{"compound": "Hg5Zn2Se7", "space_group": "I-4m2", "method": "r2SCAN", "remark": "without LO-TO splitting", "top zone-centre optical mode [1/cm]": 204}
{"compound": "Ti3Mo2Pt", "space_group": "P4/mmm", "system": "at p = 2 GPa", "method": "HISS", "atomic volume [Å^3/atom]": 15.3}
{"compound": "K2OsZnC6N6", "space_group": "Fm-3m", "method": "PBEsol", "formation energy per atom [eV per atom]": -0.09}
{"compound": "Al3W2V", "space_group": "P4/mmm", "system": "in the Ta3W2V lattice", "method": "SevenNet-0 (machine-learned potential)", "remark": "without LO-TO splitting", "top zone-centre optical mode [1/cm]": 235}
{"compound": "Ca4Co", "space_group": "Pm-3m", "method": "PBEsol", "density of electronic states g(E) within roughly 0.2 eV on either side of the Fermi level [states/eV per atom]": 0.833, "G_Hill [GPa]": 16.13, "Young's modulus (Voigt–Reuss–Hill average) [GPa]": 40.37, "single-crystal elastic constant C11 [GPa]": 53.65, "single-crystal elastic constant C12 [GPa]": 13.72, "single-crystal elastic constant C44 [GPa]": 13.99}
{"compound": "ordered InAs0.2Sb0.8", "space_group": "I-4", "method": "HSE06", "atomic volume [Å^3/atom]": 33.6}
{"compound": "BeCdGeS3O", "space_group": "P1", "method": "r2SCAN+D3(BJ)", "effective mass of electrons [m_0]": 0.26}
{"compound": "Cs3RbAu2HCl", "space_group": "Pm", "method": "PBEsol", "atomic volume [Å^3/atom]": 39.7}
{"compound": "SrLaLiSSe2", "space_group": "Cmcm", "method": "HISS+SOC", "atomic volume [Å^3/atom]": 25.9}
{"compound": "Ca2SrHf2O7", "space_group": "I4/mmm", "method": "HSE06", "remark": "without LO-TO splitting", "top zone-centre optical mode [1/cm]": 766}
{"compound": "NaCuAl2Se4", "space_group": "I-4", "method": "r2SCAN", "remark": "doubtful", "hole eff. mass (directional harmonic avg.) [m_0]": 1.007}
{"compound": "ZnPtO3", "space_group": "R3c", "method": "r2SCAN", "formation energy per atom [eV per atom]": -0.99}